Crystal, Symmetry, Case, Theory, Remark, Result
Li3 Ru2 Y1, "P6/mmm, #191", -, HSE, -, calculated band gap 0.00 eV
Mg2 O3 Zn1, "I4/mmm, #139", biaxially strained by -0.5% in the (100) plane, HSE06@PBE, -, calculated band gap 4.39 eV
RbIBr2, R-3m, -, MS1, -, mean electron effective mass 0.93 electron masses
MoCu2B4, Immm, +2.25% uniaxial strain along [010], GGA-PBEsol, -, "density of states within about 0.2 eV of the Fermi level 0.557 states/eV per atom; energy relative to the unstrained cell 3.202 meV/atom; uniaxial stress, positive in tension 5.623 GPa"
Al1 O1, "Imm2, #44", "biaxially strained by -3% in the (010) plane, cell otherwise fixed", TASK, -, hole mass (harmonic mean over directions) 0.982 m_e
In4AlP3Sb2, Imm2, -, r2SCAN+D4, -, calculated band gap 0.44 eV
Ba5Hf4S13, I4/mmm, -, r²SCAN, -, lattice constant a 4.976 Å; lattice constant c 45.53 Å; density 5.354 g/cm³; mean distance to the nearest neighbour 2.679 Å
Mn3 Zn11, "Immm, #71", -, MACE-MPA-0 (machine-learned potential), without LO-TO splitting, highest zone-center phonon frequency 241 cm⁻¹